First-principles data

According to rev-vdW-DF2, a sheet of GeBiSbSe₄ [R3m, rhombohedral] (number of layers: 2) (remark: doubtful) has an electron work function of 5.9 eV.

At the DFT (PBEsol) level, a (001) film of Ru2Al3 (about 14 Å thick, with Ti for the outermost Al) shows an electron work function of 3.7 eV.